Computed values

## Fe₆Ge₅ [C2/m], (201̄) face
r2SCAN results
surface energy: 1.24 J/m²

## PrInO₃ [Pnma]
a thermal average over PBEsol's bands (fitted to HSE06's) results
n-type conductivity effective mass from HSE06 bands: 0.400 m_0

## Fe₇Ni₃ [C2/m]
r2SCAN results
volumetric mass density: 8.17 g cm⁻³
E_hull (compound itself excluded from the hull): 39 meV atom⁻¹
cohesive energy Ec: 4.70 eV per atom
DOS(EF): 0.68 per eV per atom

## FePO₄-II
HSE06, on the structure from r²SCAN+U, of the electrons alone, at long wavelengths results
refractive index anisotropy (Δn): 0.156
index of refraction: 1.931
observed: FePO4 (heterosite, Pnma): refractive index = 1.89 (at 589 nm, middle principal value, natural mineral, may contain Mn)

## Ti3CBi [Pm-3m]
r²SCAN+rVV10 results
remark: the magnetic order is undecided
maximum magnetic moment on an individual atom: 0.50 μ_B
saturation magnetization: 0.36 T
Fermi-level spin polarization magnitude: 35 %
energy change from FM to the most stable non-FM ordering: 2 meV per magnetic atom

## CuHgSe2 [P21/c]
r2SCAN results
volume per atom: 22.3 Å3/atom

## Ga₄SnSb₂Se [I4̄2m]
G0W0@r²SCAN results
computed Eg (G0W0, target gap for shifting the spectrum): 0.49 eV
computed G₀W₀ quasiparticle band gap: 0.49 eV

## B2 TiAl
r2SCAN results
volumetric mass density: 3.90 g cm⁻³
E_hull (compound itself excluded from the hull): 139 meV atom⁻¹
cohesive energy Ec: 4.44 eV per atom
DOS(EF): 1.01 per eV per atom
observed: TiAl (L1_0, P4/mmm): cohesive energy = 4.51 eV per atom; TiAl (γ, P4/mmm): density = 3.83 g/cm³

## cubic K₂TeCl₆
r²SCAN+rVV10 results
volumetric mass density: 2.75 g cm⁻³
E_hull (compound itself excluded from the hull): 15 meV atom⁻¹
cohesive energy Ec: 2.87 eV per atom
observed: K2TeCl6 (phase not stated): density = 2.645 g/cm³

## Ba₂W₃O₁₀ [C2/m]
HSE06 results
computed bandgap energy: 0.00 eV

## Ti3P-type Ta₃Si, (101) face
r2SCAN results
surface energy: 2.85 J/m²

## Zr₄Si₃Sb₅ [P4̄m2]
r2SCAN results
modulus of rigidity: 78 GPa
Young's modulus of elasticity: 187 GPa

## Pr₂Rh₂Cu [C2/c], (111̄) face
r2SCAN results
WF: 3.04 eV

## HfB₂O₅ [P2₁/c]
r2SCAN results
ΔEf: -3.04 eV per atom

## In₂AlP₃ [I4̄m2]
r²SCANh results
computed lowest direct bandgap: 2.30 eV
computed electronic band gap Eg with SOC included: 2.27 eV
volumetric mass density: 4.08 g cm⁻³
E_hull (compound itself excluded from the hull): 16 meV atom⁻¹

## Sr₂CaAs₂ [Ibam]
r²SCAN+rVV10 results
ΔEf: -1.32 eV per atom

## Mn₆Ni₁₆Si₇ G-phase, (100) face
r2SCAN results
surface energy: 2.31 J/m²

## Bi₃ScS₆ [R3̄]
r2SCAN results
volumetric mass density: 5.42 g cm⁻³
E_hull (compound itself excluded from the hull): 48 meV atom⁻¹
cohesive energy Ec: 3.68 eV per atom

## Bi₂Cu₅B₄O₁₄ [P1̄]
r²SCAN+U results
thermal-conductivity-weighted median phonon mean free path Λ50 at 300 K (Boltzmann transport, r2SCAN with Hubbard U): 17.8 nm
four-phonon scattering fraction for heat-carrying modes at 300 K from the Boltzmann transport equation with r2SCAN+U: 29.7 %

## CaF2-type NiSi₂
r2SCAN results
r2SCAN resistivity of a square wire of width 8 nm at 300 K, including any spin-orbit correction: 23.1 micro-ohm cm
Drude relaxation time at 300 K (r2SCAN, with any spin-orbit correction): 14.6 fs
Ziman resistivity ρe-ph at T = 77 K (r²SCAN plus SOC correction, if any): 1.43 micro-ohm cm
unscreened plasma frequency (r2SCAN, spin-orbit corrected where applicable): 5.36 eV
phonon-limited TCR at 300 K (r2SCAN, including any SOC correction): 0.391 % per K
resistivity anisotropy ρ_max/ρ_min: 1.00

## LuTiB4 [P6/mmm], (10-12) surface
r2SCAN results
surface energy: 2.69 J/m²

## CsAlTiO4 [Imm2]
r2SCAN results
volumetric mass density: 3.50 g cm⁻³
E_hull (compound itself excluded from the hull): 13 meV atom⁻¹
cohesive energy Ec: 5.96 eV per atom

## Fe13Co3 [Pm-3m]
r2SCAN results
volume per atom: 11.5 Å3/atom

## La₃Ni₂Ge₂ [Immm]
r2SCAN results
net magnetic moment μ: 0.00 μ_B/atom

## Ag2InGaTe2Se2 [C2]
r²SCAN+rVV10 results
lattice thermal conductivity along the a axis at 300 K from the Boltzmann transport equation with r2SCAN: 0.63 W m-1 K-1
lattice contribution to the thermal conductivity along b at 300 K (Boltzmann transport, r2SCAN meta-GGA): 0.48 W m-1 K-1
κL along c at 300 K (r2SCAN-BTE): 0.57 W m-1 K-1
cutoff MFP giving half of the total lattice thermal conductivity at 300 K by the BTE with the r2SCAN meta-GGA: 5.4 nm
Tr(κL)/3 of the isotopically pure material at 300 K (BTE, r2SCAN functional): 0.57 W m-1 K-1
four-phonon scattering fraction for heat-carrying modes at 300 K from the Boltzmann transport equation with r2SCAN: 32.5 %

## Au₄Tl₂Si [C2/m]
r2SCAN results
modulus of rigidity: 12 GPa
Young's modulus of elasticity: 34 GPa

## Sr₃Zn₃Al [Cmcm]
r2SCAN results
modulus of rigidity: 20 GPa
Young's modulus of elasticity: 51 GPa

## SrPdAs [P6₃/mmc]
r2SCAN results
volume per atom: 23.7 Å3/atom

## anti-post-perovskite V₃PN
PBEsol results
square-wire resistivity ρ (w = 8 nm, T = 300 K): 59.7 micro-ohm cm

## ZrSnSe₄ [Imm2]
r²SCAN's bands fitted to HSE06's (with spin-orbit coupling) results
electronic band gap used (HSE06 hybrid functional, spin-orbit effects included): 1.23 eV

## ZrS₂ [P3̄m1]
r²SCAN+rVV10 results
LTC in the direction of easiest heat flow at 300 K from the phonon Boltzmann equation at the r2SCAN level: 16.70 W m-1 K-1

## BiCoTeO₆ [P3̄1c]
Meep, on r²SCAN with the gap of HSE06 results
wire-grid polarizer extinction ratio at 365 nm: 1.0 dB
TM transmittance of the wire-grid polarizer at 365 nm: 95 %